Crystal	System	Functional	Distance between La and H [Å]	Distance from central La to ligand Cl [Å]	Cl–La–Cl angle [degrees]	Smallest Cl–La–H valence angle [degrees]	θ_max(Cl–La–H) [degrees]
gaseous LaHCl2⁻	doublet, anion of: dichlorohydridolanthanum	ωB97X-D3(BJ)	2.197	2.676	117	111	112